First-principles data

| crystal | case | functional | remark | initial-state Zn 1s binding-energy shift (relative to its element's mean in the defect-free film) [eV] | initial-state Zn 1s binding-energy shift (relative to the same atom without the defect) [eV] |
|---|---|---|---|---|---|
| InGaZnO4 (amorphous, low density, 5.24 g/cm³) | Zn atom (bonded to 4 O; 3.74 Å from the defect) at an O vacancy (charge 0; the missing O was bonded to 1 In, 1 Ga and 1 Zn; nearest metals In at 1.4 Å, Ga at 1.4 Å, Zn at 2.6 Å, Zn at 3.4 Å and Zn at 3.5 Å) | DFT (r2SCAN) | not checked against measurements; a learned potential made the glass; with the core hole its sign may differ | 0.18 | -0.06 |